{"formula": "hexagonal GaN", "case": "V_Ga–V_N pair, net spin 1 μB at charge -1 and 0 μB at charge -2", "xc": "DD-r²SCAN", "remark": "such values missed their lab check", "FWHM at 0 K of the luminescence from electron capture by a centre of charge -1 [eV]": 0.43, "luminescence band width at 0 K for capture of a hole by the defect with charge -2 [eV]": 0.38}